r2SCAN+D4 with the gap of HSE06, with independent particles run on Cd3Se4 (space group P-421m), gap: HSE06, wavelength: 193, period: 100, width: 30, height: 150 finished: film's refractive index n at 193 nm = 2.02, film's extinction coefficient k at 193 nm = 1.65
r2SCAN, with independent particles run on IrGe (space group Pnma), gap: HSE06, wavelength: 193, period: 100, width: 30, height: 150 finished: film's refractive index n at 193 nm = 2.50, film's extinction coefficient k at 193 nm = 2.48
r2SCAN+rVV10 with the gap of HSE06, with independent particles run on MgGaTeI2 (space group R3m), gap: HSE06, wavelength: 193, period: 100, width: 30, height: 150 finished: film's refractive index n at 193 nm = 2.45, film's extinction coefficient k at 193 nm = 1.75
r2SCAN with the gap of HSE06, with independent particles run on zircon-type VScO4 (space group I41/amd), gap: HSE06, wavelength: 193, period: 100, width: 30, height: 150 finished: film's refractive index n at 193 nm = 2.53, film's extinction coefficient k at 193 nm = 1.04